DFT results

Crystal & System & Functional & Remark & Al 2p3/2 BE shift from the substrate signal [eV] & Al 2p3/2 initial-state shift vs. the substrate line [eV] \\
\hline
AlN(0001), with NH2 on three in four of the top Al atoms and NH3 on the rest & Al atom (bonded to 3 C, and to N of the surface) of intact adsorbed AlEt3, coverage 1.00 per nm² & r2SCAN ΔSCF on r2SCAN+rVV10 geometries & its lab check passed, but had no case like this; the slab has an unscreened polarization field; the slab's own field lowers the top's lines by roughly 0.55 eV against the substrate's & -1.32 & -1.60 \\